Calculated properties

Compound & Method & Remark & Result \\
\hline
Zr-terminated SrZrO3(101) with an Ag(001) overlayer & r2SCAN+rVV10 & this method failed a lab check: a work of adhesion's change between two substrates & work of separation W_sep 1.10 J m⁻²; work of adhesion (capped at twice the metal surface energy) 1.10 J m⁻²; θc 98 deg \\
cubic ZrW2(100)/tetragonal NaMgAs(001) stack & r2SCAN+rVV10 & this method failed a lab check: work of separation & work of separation W_sep 1.31 J m⁻² \\